Relaxed structures from a DFT study of Ir at the coincidence interface of Cu(111) with N-terminated TiN(111)

They can include metastable forms and reference structures, such as a clean host or a free molecule. Learned potentials proposed many of the starting structures, and made any amorphous part.

A periodic cell (Cu83IrN36Ti27), relaxed in r2SCAN with the first 30 atoms held:
147
Lattice="7.5849 4.3791 0 -7.5849 4.3791 0 0 0 22.9093" pbc="T T T"
Ti -0.851 1.461 18.439
Ti -3.37 2.925 18.439
Ti 1.687 2.925 18.439
Ti -5.907 4.39 18.439
Ti -0.851 4.391 18.439
Ti 4.206 4.391 18.439
Ti -3.379 5.839 18.439
Ti 1.677 5.84 18.439
Ti -0.841 7.304 18.439
N -5.062 2.926 19.383
N -0.005 2.925 19.383
N 5.052 2.926 19.383
N -0.005 0.006 19.515
N -2.533 1.466 19.525
N 2.523 1.466 19.525
N -2.533 4.385 19.515
N 2.523 4.385 19.515
N -0.005 5.845 19.525
Cu -1.255 0.756 21.129
Cu -2.557 2.927 21.129
Cu 2.499 2.927 21.129
Cu -6.315 5.093 21.129
Cu -3.784 5.135 21.129
Cu -1.259 5.093 21.129
Cu 1.273 5.135 21.129
Cu 3.798 5.093 21.129
Cu -0.029 7.306 21.129
Cu -5.062 2.926 21.278
Cu -0.005 2.925 21.278
Cu 5.052 2.926 21.278
Cu -0.005 0.005 0.269
Cu -1.284 2.192 0.315
Cu 1.263 2.183 0.314
Cu 3.775 2.195 0.314
Cu -5.057 4.394 0.313
Cu -2.536 4.384 0.269
Cu 0.002 4.397 0.314
Cu 2.523 4.381 0.269
Cu 5.055 4.396 0.314
Cu -1.264 6.56 0.314
Cu 1.244 6.574 0.315
Cu 3.794 6.563 0.314
Cu -2.535 1.465 2.384
Cu -0.007 1.46 2.365
Cu 2.522 1.464 2.374
Cu -6.329 3.656 2.364
Cu -3.794 3.655 2.362
Cu -1.273 3.657 2.361
Cu 1.262 3.655 2.362
Cu 3.785 3.657 2.365
Cu 6.32 3.655 2.36
Cu -2.535 5.839 2.364
Cu -0.006 5.843 2.383
Cu 2.522 5.838 2.361
Cu -1.264 0.737 4.429
Cu 1.261 0.735 4.425
Cu -5.058 2.923 4.426
Cu -2.532 2.928 4.429
Cu -0.004 2.927 4.426
Cu 2.526 2.927 4.424
Cu 5.056 2.927 4.425
Cu -3.794 5.115 4.424
Cu -1.27 5.116 4.429
Cu 1.263 5.113 4.428
Cu 3.79 5.112 4.43
Cu 0 7.307 4.428
Cu -0.006 0.004 6.481
Cu -3.791 2.19 6.491
Cu -1.273 2.196 6.491
Cu 1.252 2.2 6.48
Cu 3.798 2.202 6.48
Cu -5.057 4.375 6.48
Cu -2.527 4.383 6.48
Cu -0.004 4.392 6.49
Cu 2.526 4.389 6.481
Cu 5.057 4.391 6.491
Cu -1.26 6.574 6.49
Cu 1.258 6.57 6.49
Cu -1.271 3.661 8.546
Cu 1.258 3.684 8.549
Cu 6.324 3.653 8.546
Cu -2.506 5.83 8.55
Cu 2.52 5.837 8.546
Cu 1.236 8.016 8.549
Cu -2.533 1.465 8.584
Cu -0.036 1.451 8.553
Ir 2.523 1.465 8.611
Cu -3.77 3.634 8.553
Cu 3.794 3.688 8.554
Cu -0.005 5.844 8.584
Cu -5.064 2.925 10.499
Cu 0 2.923 10.499
Cu 5.051 2.919 10.5
Cu -2.493 2.913 10.643
Cu -1.262 5.124 10.645
Cu 1.246 5.112 10.643
Cu 6.285 5.086 10.643
Cu 3.78 5.154 10.645
Cu 0.003 7.293 10.644
Cu 1.221 0.739 10.699
Cu 2.548 2.956 10.698
Cu -3.784 5.076 10.698
N 0.002 0.009 12.245
N -2.536 4.384 12.245
N 2.529 4.377 12.245
N -2.531 1.464 12.264
N 2.526 1.463 12.296
N -0.002 5.843 12.262
N -5.056 2.926 12.396
N -0.002 2.92 12.395
N 5.052 2.925 12.396
Ti -1.694 2.924 13.337
Ti 0.843 4.389 13.333
Ti 5.901 4.391 13.337
Ti -1.685 5.84 13.334
Ti 3.372 5.839 13.338
Ti 0.836 7.303 13.334
Ti 0.845 1.463 13.351
Ti 3.365 2.923 13.351
Ti -4.216 4.389 13.351
N -0.849 1.464 14.662
N -3.372 2.922 14.662
N 1.683 2.926 14.666
N -5.904 4.383 14.666
N -0.848 4.387 14.657
N 4.212 4.387 14.662
N -3.373 5.843 14.666
N 1.681 5.841 14.657
N -0.843 7.304 14.658
Ti -0.004 0.005 15.888
Ti -2.532 1.465 15.892
Ti 2.525 1.464 15.895
Ti -5.06 2.922 15.89
Ti -0.005 2.926 15.89
Ti 5.055 2.925 15.89
Ti -2.531 4.384 15.888
Ti 2.524 4.386 15.888
Ti -0.003 5.843 15.887
N 0.84 1.464 17.118
N -1.692 2.925 17.117
N 3.366 2.925 17.118
N -4.216 4.386 17.118
N 0.84 4.387 17.118
N 5.897 4.386 17.117
N -1.688 5.843 17.117
N 3.369 5.843 17.118
N 0.837 7.304 17.117

A periodic cell (Cu83IrN36Ti27), relaxed in r2SCAN with the first 30 atoms held:
147
Lattice="7.5849 4.3791 0 -7.5849 4.3791 0 0 0 22.9093" pbc="T T T"
Ti -0.851 1.461 18.439
Ti -3.37 2.925 18.439
Ti 1.687 2.925 18.439
Ti -5.907 4.39 18.439
Ti -0.851 4.391 18.439
Ti 4.206 4.391 18.439
Ti -3.379 5.839 18.439
Ti 1.677 5.84 18.439
Ti -0.841 7.304 18.439
N -5.062 2.926 19.383
N -0.005 2.925 19.383
N 5.052 2.926 19.383
N -0.005 0.006 19.515
N -2.533 1.466 19.525
N 2.523 1.466 19.525
N -2.533 4.385 19.515
N 2.523 4.385 19.515
N -0.005 5.845 19.525
Cu -1.255 0.756 21.129
Cu -2.557 2.927 21.129
Cu 2.499 2.927 21.129
Cu -6.315 5.093 21.129
Cu -3.784 5.135 21.129
Cu -1.259 5.093 21.129
Cu 1.273 5.135 21.129
Cu 3.798 5.093 21.129
Cu -0.029 7.306 21.129
Cu -5.062 2.926 21.278
Cu -0.005 2.925 21.278
Cu 5.052 2.926 21.278
Cu -1.282 2.195 0.312
Cu 1.262 2.182 0.311
Cu 3.771 2.196 0.312
Cu -5.055 4.395 0.313
Cu -2.537 4.382 0.269
Cu -0.002 4.396 0.311
Cu 2.522 4.384 0.266
Cu 5.057 4.394 0.313
Cu 7.576 4.383 0.268
Cu -1.265 6.565 0.314
Cu 1.244 6.571 0.312
Cu 3.79 6.565 0.314
Cu -2.534 1.467 2.372
Cu -0.01 1.459 2.361
Cu 2.519 1.464 2.373
Cu -3.797 3.655 2.369
Cu -1.276 3.658 2.361
Cu 1.26 3.655 2.355
Cu 3.782 3.657 2.36
Cu 6.316 3.656 2.369
Cu -2.54 5.841 2.36
Cu -0.01 5.844 2.374
Cu 2.519 5.839 2.361
Cu 1.253 8.033 2.36
Cu -1.267 0.74 4.428
Cu 1.258 0.73 4.422
Cu -2.53 2.928 4.428
Cu -0.008 2.925 4.416
Cu 2.522 2.925 4.417
Cu 5.046 2.929 4.427
Cu -3.802 5.117 4.427
Cu -1.276 5.119 4.423
Cu 1.257 5.116 4.417
Cu 3.792 5.119 4.418
Cu -0.006 7.302 4.427
Cu 2.522 7.3 4.427
Cu 2.541 4.398 6.444
Cu -3.792 2.198 6.489
Cu -1.28 2.193 6.497
Cu 1.255 2.172 6.463
Cu 3.779 2.195 6.49
Cu -5.064 4.382 6.489
Cu -2.545 4.388 6.478
Cu -0.026 4.398 6.463
Cu 5.057 4.393 6.489
Cu 7.575 4.377 6.478
Cu -1.277 6.576 6.489
Cu 1.251 6.574 6.491
Cu -3.794 3.651 8.548
Ir 1.264 3.656 8.533
Cu 3.801 3.667 8.549
Cu 6.317 3.656 8.548
Cu -2.553 5.834 8.544
Cu 2.526 5.856 8.548
Cu 1.244 8.036 8.546
Cu -0.028 1.431 8.554
Cu -1.309 3.666 8.555
Cu -5.057 5.813 8.593
Cu 5.045 5.845 8.596
Cu -0.034 5.868 8.595
Cu -0.014 2.919 10.535
Cu 5.042 2.917 10.5
Cu 2.512 7.298 10.502
Cu 1.233 0.732 10.649
Cu -3.818 5.076 10.649
Cu -1.311 5.132 10.648
Cu 3.753 5.119 10.648
Cu -2.53 2.906 10.658
Cu 2.531 2.89 10.676
Cu 1.2 5.099 10.683
Cu 6.279 5.09 10.655
Cu -0.002 7.307 10.652
N -0.001 0.007 12.254
N -2.527 1.462 12.266
N 2.531 1.465 12.257
N -2.528 4.385 12.253
N 2.531 4.387 12.265
N 0.004 5.841 12.265
N -5.055 2.926 12.395
N -0.004 2.923 12.411
N 5.059 2.925 12.394
Ti 0.847 1.458 13.339
Ti -1.695 2.925 13.338
Ti 3.367 2.928 13.334
Ti -4.211 4.392 13.343
Ti 5.904 4.391 13.345
Ti -1.682 5.84 13.339
Ti 3.374 5.839 13.339
Ti 0.839 7.305 13.34
Ti 0.848 4.391 13.357
N -0.845 1.463 14.664
N -3.37 2.926 14.663
N 1.688 2.925 14.664
N -5.902 4.386 14.661
N -0.846 4.386 14.664
N 4.213 4.386 14.663
N -3.372 5.843 14.66
N 1.685 5.844 14.663
N -0.841 7.304 14.661
Ti 0 0.004 15.89
Ti -2.531 1.466 15.891
Ti 2.527 1.466 15.889
Ti -5.059 2.925 15.889
Ti -0.003 2.924 15.892
Ti 5.055 2.924 15.889
Ti -2.529 4.385 15.891
Ti 2.528 4.385 15.89
Ti -0.002 5.846 15.89
N 0.841 1.464 17.118
N -1.69 2.925 17.119
N 3.367 2.925 17.118
N -4.215 4.386 17.117
N 0.841 4.386 17.117
N 5.897 4.387 17.117
N -1.688 5.844 17.118
N 3.37 5.843 17.119
N 0.838 7.304 17.118

A periodic cell (Cu83IrN36Ti27), relaxed in r2SCAN with the first 30 atoms held:
147
Lattice="7.5849 4.3791 0 -7.5849 4.3791 0 0 0 22.9093" pbc="T T T"
Ti -0.851 1.461 18.439
Ti -3.37 2.925 18.439
Ti 1.687 2.925 18.439
Ti -5.907 4.39 18.439
Ti -0.851 4.391 18.439
Ti 4.206 4.391 18.439
Ti -3.379 5.839 18.439
Ti 1.677 5.84 18.439
Ti -0.841 7.304 18.439
N -5.062 2.926 19.383
N -0.005 2.925 19.383
N 5.052 2.926 19.383
N -0.005 0.006 19.515
N -2.533 1.466 19.525
N 2.523 1.466 19.525
N -2.533 4.385 19.515
N 2.523 4.385 19.515
N -0.005 5.845 19.525
Cu -1.255 0.756 21.129
Cu -2.557 2.927 21.129
Cu 2.499 2.927 21.129
Cu -6.315 5.093 21.129
Cu -3.784 5.135 21.129
Cu -1.259 5.093 21.129
Cu 1.273 5.135 21.129
Cu 3.798 5.093 21.129
Cu -0.029 7.306 21.129
Cu -5.062 2.926 21.278
Cu -0.005 2.925 21.278
Cu 5.052 2.926 21.278
Cu -1.287 2.189 0.311
Cu 1.26 2.179 0.312
Cu 3.771 2.191 0.311
Cu -5.059 4.392 0.312
Cu -2.538 4.38 0.267
Cu -0.003 4.391 0.313
Cu 2.519 4.379 0.267
Cu 5.053 4.392 0.313
Cu 7.576 4.38 0.267
Cu -1.268 6.558 0.312
Cu 1.242 6.57 0.312
Cu 3.788 6.56 0.312
Cu -0.016 1.454 2.362
Cu 2.515 1.458 2.373
Cu -3.801 3.649 2.361
Cu -1.28 3.648 2.36
Cu 1.255 3.648 2.36
Cu 3.777 3.65 2.36
Cu 6.314 3.648 2.36
Cu -2.541 5.832 2.361
Cu -0.013 5.837 2.375
Cu 2.514 5.831 2.361
Cu 5.042 5.837 2.374
Cu 1.249 8.029 2.36
Cu 1.25 0.726 4.42
Cu -2.544 2.916 4.423
Cu -0.014 2.916 4.421
Cu 2.515 2.914 4.422
Cu 5.043 2.916 4.419
Cu -3.805 5.107 4.42
Cu -1.277 5.103 4.424
Cu 1.251 5.101 4.422
Cu 3.779 5.102 4.422
Cu 6.305 5.104 4.424
Cu -0.012 7.295 4.423
Cu 2.514 7.293 4.421
Cu -1.285 2.186 6.479
Cu 1.249 2.181 6.482
Cu 3.775 2.182 6.484
Cu -5.071 4.377 6.479
Cu -2.547 4.373 6.471
Cu -0.014 4.376 6.492
Cu 2.513 4.37 6.473
Cu 5.038 4.374 6.493
Cu 7.571 4.375 6.47
Cu -1.279 6.564 6.478
Cu 1.244 6.556 6.48
Cu 3.778 6.555 6.48
Cu -0.035 1.447 8.526
Cu -3.8 3.628 8.525
Cu 1.26 3.647 8.543
Cu 6.313 3.647 8.539
Cu -1.289 3.654 8.539
Cu 3.761 3.651 8.547
Cu -2.545 5.82 8.526
Cu 2.502 5.822 8.533
Cu 1.238 8.015 8.521
Cu -5.078 5.82 8.568
Cu -0.034 5.839 8.567
Cu 5.046 5.835 8.568
Cu -0.035 2.916 10.503
Cu -2.524 7.292 10.502
Cu 2.504 7.295 10.491
Cu 1.192 0.699 10.586
Cu -2.52 2.911 10.632
Cu -3.795 5.043 10.595
Cu -1.299 5.122 10.64
Cu 1.193 5.13 10.609
Cu 6.284 5.093 10.642
Cu 3.785 5.165 10.611
Cu -0.016 7.292 10.63
Ir 2.533 2.908 10.736
N 0.003 0.01 12.246
N -2.541 4.388 12.241
N 2.535 1.481 12.277
N 2.532 4.374 12.269
N 0.004 5.835 12.256
N 5.045 5.837 12.252
N -5.056 2.925 12.391
N -0.022 2.924 12.408
N -2.51 7.304 12.408
Ti -1.714 2.926 13.325
Ti -4.221 4.401 13.338
Ti 5.897 4.391 13.334
Ti -1.688 5.839 13.332
Ti 3.362 5.831 13.341
Ti 0.834 7.305 13.321
Ti 0.826 1.464 13.351
Ti 3.383 2.928 13.377
Ti 0.826 4.389 13.36
N -0.849 1.464 14.664
N -3.377 2.926 14.657
N 1.686 2.925 14.67
N -5.903 4.388 14.656
N -0.85 4.385 14.664
N 4.217 4.388 14.671
N -3.368 5.842 14.67
N 1.683 5.842 14.656
N -0.836 7.304 14.662
Ti 0.007 0.006 15.886
Ti -2.526 1.466 15.889
Ti 2.527 1.465 15.895
Ti -5.056 2.925 15.884
Ti 0.001 2.925 15.893
Ti 5.062 2.924 15.895
Ti -2.526 4.383 15.889
Ti 2.527 4.386 15.896
Ti 0.007 5.844 15.887
N 0.841 1.463 17.119
N -1.691 2.925 17.118
N 3.369 2.925 17.119
N -4.214 4.386 17.117
N 0.841 4.387 17.119
N 5.899 4.388 17.116
N -1.686 5.843 17.117
N 3.371 5.845 17.118
N 0.837 7.305 17.117

A periodic cell (Cu83IrN36Ti27), relaxed in r2SCAN with the first 30 atoms held:
147
Lattice="7.5849 4.3791 0 -7.5849 4.3791 0 0 0 22.9093" pbc="T T T"
Ti -0.851 1.461 18.439
Ti -3.37 2.925 18.439
Ti 1.687 2.925 18.439
Ti -5.907 4.39 18.439
Ti -0.851 4.391 18.439
Ti 4.206 4.391 18.439
Ti -3.379 5.839 18.439
Ti 1.677 5.84 18.439
Ti -0.841 7.304 18.439
N -5.062 2.926 19.383
N -0.005 2.925 19.383
N 5.052 2.926 19.383
N -0.005 0.006 19.515
N -2.533 1.466 19.525
N 2.523 1.466 19.525
N -2.533 4.385 19.515
N 2.523 4.385 19.515
N -0.005 5.845 19.525
Cu -1.255 0.756 21.129
Cu -2.557 2.927 21.129
Cu 2.499 2.927 21.129
Cu -6.315 5.093 21.129
Cu -3.784 5.135 21.129
Cu -1.259 5.093 21.129
Cu 1.273 5.135 21.129
Cu 3.798 5.093 21.129
Cu -0.029 7.306 21.129
Cu -5.062 2.926 21.278
Cu -0.005 2.925 21.278
Cu 5.052 2.926 21.278
Cu -0.005 0.002 0.265
Cu -1.283 2.194 0.31
Cu 1.264 2.183 0.309
Cu 3.774 2.194 0.312
Cu -5.056 4.395 0.312
Cu -2.535 4.383 0.265
Cu 0.001 4.394 0.308
Cu 2.524 4.383 0.265
Cu 5.057 4.394 0.312
Cu -1.264 6.562 0.311
Cu 1.245 6.573 0.311
Cu 3.793 6.561 0.311
Cu -2.532 1.464 2.369
Cu -0.007 1.457 2.352
Cu 2.521 1.465 2.37
Cu -6.328 3.654 2.36
Cu -3.794 3.655 2.359
Cu -1.273 3.656 2.353
Cu 1.265 3.655 2.352
Cu 3.786 3.656 2.361
Cu 6.32 3.653 2.359
Cu -2.536 5.838 2.361
Cu -0.006 5.84 2.37
Cu 2.523 5.838 2.36
Cu -1.264 0.732 4.417
Cu 1.259 0.732 4.416
Cu -5.059 2.923 4.424
Cu -2.53 2.927 4.415
Cu -0.002 2.923 4.403
Cu 2.527 2.926 4.418
Cu 5.054 2.923 4.424
Cu -3.802 5.118 4.418
Cu -1.269 5.112 4.418
Cu 1.265 5.111 4.415
Cu 3.798 5.117 4.418
Cu -0.002 7.294 4.417
Cu -3.784 2.2 6.486
Cu -1.271 2.192 6.461
Cu 1.268 2.189 6.462
Cu 3.782 2.201 6.489
Cu -5.067 4.389 6.486
Cu -2.55 4.396 6.457
Cu 0.001 4.389 6.462
Cu 2.549 4.395 6.457
Cu 5.067 4.387 6.489
Cu -1.267 6.562 6.488
Cu 1.264 6.561 6.486
Cu 0 8.737 6.456
Cu -0.005 1.415 8.461
Cu -3.799 3.666 8.542
Cu -1.303 3.678 8.462
Cu 1.305 3.673 8.463
Cu 3.798 3.671 8.546
Cu -2.55 5.838 8.546
Cu 2.542 5.84 8.541
Cu -1.252 8.015 8.546
Cu 1.255 8.019 8.542
Cu -2.523 1.465 8.582
Cu 2.521 1.467 8.583
Cu -0.003 5.835 8.581
Ir -0.001 2.919 10.427
Cu -5.058 2.919 10.504
Cu 5.055 2.92 10.506
Cu -2.554 2.933 10.626
Cu 2.568 2.932 10.639
Cu -6.321 5.081 10.626
Cu -1.298 5.14 10.637
Cu 1.285 5.124 10.623
Cu 6.309 5.068 10.638
Cu -3.824 5.106 10.653
Cu 3.803 5.137 10.655
Cu 0.016 7.276 10.653
N -2.538 4.394 12.268
N 2.539 4.384 12.268
N -5.05 5.842 12.278
N 5.049 5.835 12.278
N -0.006 5.851 12.279
N -0.008 8.749 12.267
N -5.059 2.924 12.406
N -0.002 2.923 12.372
N 5.054 2.923 12.408
Ti 0.849 1.448 13.335
Ti -1.706 2.924 13.337
Ti 3.363 2.923 13.34
Ti -4.213 4.389 13.345
Ti 0.851 4.399 13.333
Ti 5.9 4.389 13.338
Ti -1.685 5.838 13.338
Ti 3.372 5.839 13.344
Ti 0.835 7.304 13.344
N -0.847 1.463 14.662
N -3.372 2.924 14.666
N 1.683 2.924 14.662
N -5.904 4.385 14.666
N -0.846 4.384 14.662
N 4.21 4.385 14.672
N -3.375 5.842 14.672
N 1.681 5.841 14.666
N -0.845 7.304 14.673
Ti -0.003 0.01 15.89
Ti -2.527 1.467 15.893
Ti 2.52 1.467 15.892
Ti -5.06 2.925 15.895
Ti -0.003 2.925 15.891
Ti 5.052 2.924 15.896
Ti -2.529 4.381 15.891
Ti 2.519 4.382 15.89
Ti -0.003 5.837 15.892
N 0.839 1.465 17.119
N -1.69 2.925 17.12
N 3.367 2.924 17.118
N -4.217 4.386 17.118
N 0.839 4.385 17.12
N 5.896 4.385 17.118
N -1.689 5.845 17.118
N 3.368 5.843 17.117
N 0.837 7.304 17.117

A slab (Cu83IrN36Ti27), relaxed in r2SCAN with the first 30 atoms held:
147
Lattice="7.5849 4.3791 0 -7.5849 4.3791 0 0 0 34.14" pbc="T T F"
Ti -0.851 1.46 12.562
Ti -3.37 2.925 12.562
Ti 1.687 2.925 12.562
Ti -5.908 4.39 12.562
Ti -0.851 4.39 12.562
Ti 4.206 4.39 12.562
Ti -3.38 5.839 12.562
Ti 1.677 5.839 12.562
Ti -0.842 7.304 12.562
N -5.062 2.925 13.506
N -0.005 2.925 13.506
N 5.052 2.925 13.506
N -0.005 0.006 13.638
N -2.534 1.465 13.649
N 2.523 1.465 13.649
N -2.534 4.385 13.638
N 2.523 4.385 13.638
N -0.005 5.844 13.649
Cu -1.256 0.756 15.253
Cu -2.558 2.927 15.253
Cu 2.499 2.927 15.253
Cu -6.316 5.093 15.253
Cu -3.784 5.134 15.253
Cu -1.259 5.093 15.253
Cu 1.273 5.135 15.253
Cu 3.798 5.093 15.253
Cu -0.029 7.306 15.253
Cu -5.062 2.925 15.401
Cu -0.005 2.925 15.401
Cu 5.052 2.925 15.401
N -0.006 0.006 6.502
N -2.534 1.466 6.502
N 2.522 1.466 6.502
N -5.063 2.926 6.502
N -0.006 2.926 6.502
N 5.051 2.926 6.502
N -2.534 4.385 6.502
N 2.522 4.385 6.502
N -0.006 5.845 6.502
Ti 0.837 1.466 7.309
Ti -1.691 2.926 7.309
Ti 3.365 2.926 7.31
Ti -4.22 4.385 7.309
Ti 0.837 4.385 7.309
Ti 5.893 4.385 7.309
Ti -1.692 5.845 7.309
Ti 3.365 5.845 7.309
Ti 0.837 7.305 7.309
N -0.849 1.465 8.846
N -3.376 2.925 8.846
N 1.681 2.925 8.846
N -5.905 4.386 8.846
N -0.849 4.386 8.846
N 4.208 4.386 8.846
N -3.377 5.844 8.846
N 1.68 5.844 8.846
N -0.848 7.305 8.846
Ti -0.005 0.005 9.991
Ti -2.534 1.465 9.992
Ti 2.523 1.465 9.992
Ti -5.062 2.925 9.994
Ti -0.005 2.925 9.993
Ti 5.051 2.925 9.994
Ti -2.533 4.384 9.992
Ti 2.523 4.385 9.992
Ti -0.005 5.844 9.992
N 0.838 1.465 11.237
N -1.691 2.924 11.236
N 3.366 2.925 11.236
N -4.219 4.385 11.236
N 0.837 4.385 11.236
N 5.894 4.385 11.236
N -1.691 5.844 11.236
N 3.366 5.844 11.237
N 0.838 7.304 11.236
Cu -0.005 0.006 17.308
Cu -2.534 4.385 17.308
Cu 2.523 4.384 17.307
Cu -1.283 2.195 17.354
Cu 1.264 2.184 17.352
Cu 3.774 2.196 17.352
Cu -5.055 4.396 17.352
Cu 0.002 4.396 17.354
Cu 5.058 4.396 17.354
Cu -1.263 6.563 17.355
Cu 1.246 6.575 17.354
Cu 3.793 6.563 17.354
Cu -2.534 1.466 19.427
Cu -0.007 1.461 19.408
Cu 2.522 1.466 19.42
Cu -6.329 3.658 19.408
Cu -3.794 3.656 19.406
Cu -1.274 3.659 19.41
Cu 1.262 3.656 19.406
Cu 3.784 3.658 19.407
Cu 6.321 3.657 19.41
Cu -2.535 5.841 19.407
Cu -0.006 5.845 19.427
Cu 2.521 5.838 19.41
Cu -1.263 0.741 21.482
Cu 1.26 0.737 21.477
Cu -5.058 2.924 21.472
Cu -2.534 2.929 21.482
Cu -0.005 2.93 21.472
Cu 2.526 2.929 21.475
Cu 5.058 2.929 21.471
Cu -3.793 5.116 21.475
Cu -1.271 5.12 21.483
Cu 1.262 5.113 21.482
Cu 3.791 5.111 21.483
Cu 0.002 7.308 21.482
Cu -0.003 0.007 23.547
Cu -3.793 2.192 23.546
Cu -1.27 2.202 23.546
Cu 1.252 2.206 23.529
Cu 3.803 2.205 23.528
Cu -5.057 4.374 23.529
Cu -2.526 4.386 23.546
Cu -0.006 4.391 23.546
Cu 2.527 4.391 23.546
Cu 5.062 4.391 23.546
Cu -1.26 6.581 23.546
Cu 1.265 6.572 23.546
Cu -2.529 1.467 25.612
Cu -0.035 1.468 25.614
Ir 2.526 1.468 25.638
Cu -3.778 3.629 25.614
Cu -1.269 3.66 25.613
Cu 1.245 3.686 25.614
Cu 3.808 3.685 25.613
Cu 6.322 3.659 25.614
Cu -2.498 5.848 25.613
Cu -0.002 5.849 25.612
Cu 2.527 5.844 25.613
Cu 1.246 8.008 25.614
Cu 1.229 0.719 27.689
Cu -2.521 2.922 27.665
Cu -0.013 2.932 27.663
Cu 5.062 2.932 27.665
Cu 2.525 2.963 27.687
Cu -3.765 5.098 27.687
Cu -1.258 5.109 27.666
Cu 1.262 5.128 27.665
Cu 3.787 5.129 27.666
Cu 6.307 5.109 27.668
Cu -0.015 7.301 27.669
Cu 2.524 7.295 27.663

A slab (Cu83IrN36Ti27), relaxed in r2SCAN with the first 30 atoms held:
147
Lattice="7.5849 4.3791 0 -7.5849 4.3791 0 0 0 34.14" pbc="T T F"
Ti -0.851 1.46 12.562
Ti -3.37 2.925 12.562
Ti 1.687 2.925 12.562
Ti -5.908 4.39 12.562
Ti -0.851 4.39 12.562
Ti 4.206 4.39 12.562
Ti -3.38 5.839 12.562
Ti 1.677 5.839 12.562
Ti -0.842 7.304 12.562
N -5.062 2.925 13.506
N -0.005 2.925 13.506
N 5.052 2.925 13.506
N -0.005 0.006 13.638
N -2.534 1.465 13.649
N 2.523 1.465 13.649
N -2.534 4.385 13.638
N 2.523 4.385 13.638
N -0.005 5.844 13.649
Cu -1.256 0.756 15.253
Cu -2.558 2.927 15.253
Cu 2.499 2.927 15.253
Cu -6.316 5.093 15.253
Cu -3.784 5.134 15.253
Cu -1.259 5.093 15.253
Cu 1.273 5.135 15.253
Cu 3.798 5.093 15.253
Cu -0.029 7.306 15.253
Cu -5.062 2.925 15.401
Cu -0.005 2.925 15.401
Cu 5.052 2.925 15.401
N -0.005 0.006 6.501
N -2.534 1.466 6.501
N 2.523 1.466 6.501
N -5.062 2.925 6.501
N -0.005 2.926 6.501
N 5.051 2.925 6.501
N -2.534 4.385 6.501
N 2.523 4.385 6.501
N -0.005 5.845 6.501
Ti 0.838 1.466 7.309
Ti -1.691 2.926 7.308
Ti 3.366 2.926 7.308
Ti -4.219 4.385 7.308
Ti 0.838 4.385 7.308
Ti 5.894 4.385 7.308
Ti -1.691 5.845 7.309
Ti 3.366 5.845 7.309
Ti 0.838 7.305 7.308
N -0.848 1.465 8.846
N -3.376 2.925 8.846
N 1.681 2.925 8.845
N -5.905 4.386 8.846
N -0.848 4.386 8.845
N 4.208 4.386 8.845
N -3.377 5.844 8.845
N 1.68 5.844 8.846
N -0.847 7.305 8.846
Ti -0.005 0.005 9.991
Ti -2.533 1.465 9.992
Ti 2.523 1.465 9.992
Ti -5.061 2.925 9.993
Ti -0.005 2.925 9.993
Ti 5.051 2.925 9.993
Ti -2.533 4.385 9.991
Ti 2.523 4.385 9.991
Ti -0.005 5.844 9.992
N 0.838 1.465 11.236
N -1.69 2.925 11.236
N 3.366 2.925 11.236
N -4.219 4.384 11.236
N 0.837 4.385 11.236
N 5.894 4.385 11.236
N -1.69 5.844 11.236
N 3.366 5.844 11.236
N 0.838 7.304 11.236
Cu -0.005 0.006 17.307
Cu -2.533 4.385 17.308
Cu 2.523 4.385 17.307
Cu -1.282 2.196 17.353
Cu 1.265 2.184 17.353
Cu 3.775 2.196 17.352
Cu -5.055 4.395 17.353
Cu 0.002 4.396 17.353
Cu 5.059 4.396 17.353
Cu -1.263 6.564 17.354
Cu 1.247 6.575 17.354
Cu 3.793 6.564 17.354
Cu -2.532 1.467 19.424
Cu -0.005 1.462 19.409
Cu 2.523 1.465 19.422
Cu -6.329 3.658 19.409
Cu -3.792 3.656 19.409
Cu -1.273 3.659 19.409
Cu 1.263 3.658 19.407
Cu 3.786 3.66 19.406
Cu 6.322 3.658 19.409
Cu -2.535 5.841 19.408
Cu -0.006 5.846 19.423
Cu 2.522 5.84 19.409
Cu -1.263 0.739 21.483
Cu 1.261 0.734 21.478
Cu -5.058 2.925 21.474
Cu -2.53 2.93 21.484
Cu -0.004 2.93 21.469
Cu 2.527 2.929 21.47
Cu 5.058 2.929 21.469
Cu -3.793 5.114 21.477
Cu -1.269 5.119 21.482
Cu 1.261 5.119 21.477
Cu 3.792 5.119 21.478
Cu -0.001 7.308 21.484
Cu -3.791 2.198 23.549
Cu 1.261 2.198 23.528
Cu 3.797 2.198 23.528
Cu -5.055 4.386 23.544
Cu -0.002 4.392 23.544
Cu 2.528 4.393 23.529
Cu 5.06 4.391 23.544
Cu -1.265 6.582 23.549
Cu 0.002 0.011 23.551
Cu -1.261 2.201 23.55
Cu -2.529 4.39 23.551
Cu 1.265 6.578 23.55
Cu -2.531 1.47 25.613
Cu -0.002 1.469 25.61
Cu -6.322 3.66 25.614
Cu -3.793 3.66 25.613
Cu -1.265 3.658 25.614
Cu 1.251 3.667 25.576
Cu 3.803 3.666 25.576
Cu 6.319 3.658 25.614
Cu -5.057 5.836 25.575
Cu -2.528 5.848 25.609
Cu 0.001 5.849 25.612
Cu 2.528 5.85 25.609
Cu -2.532 2.927 27.647
Ir 2.524 2.928 27.628
Cu -0.005 7.308 27.647
Cu -1.26 0.743 27.653
Cu -0.017 2.935 27.681
Cu 5.066 2.935 27.681
Cu -6.326 5.103 27.681
Cu -3.795 5.102 27.68
Cu -1.275 5.123 27.652
Cu 1.247 5.127 27.68
Cu 3.801 5.126 27.681
Cu 2.525 7.299 27.653
